With HSE06 hybrid DFT, we obtain for Lu on Hf's site next to W on Hf's site in monoclinic HfO2 in P21/c (charge 0, spin 1/2, about C1 symmetry, nucleus: O with 1 W at 1.93 Å and 2 Hf at 2.15 to 2.17 Å, 1.93 Å from the atom with the most spin) (remark: the sign means little, as η is near 1) a ¹⁷O CQ of -2.58 MHz and an EFG asymmetry parameter η of 0.92.